Calculated properties

RPBE//rev-vdW-DF2 gives the step with initial state cyclo[CCHCHCHCHCH]* and final state CHCHCHCCHCH* on Ru (10-11) a transition-state energy relative to the adsorbed reactant of 1.09 eV.
r²SCAN+rVV10//rev-vdW-DF2 predicts that the reaction CH2CHCHCH2* → CH2CHCHCH* + H* on Mo(110) (remark: the same calculation in rev-vdW-DF2 missed its lab check) has a transition-state energy relative to the adsorbed reactant of 0.67 eV and a transition-state energy relative to the gas-phase reactant of -2.60 eV.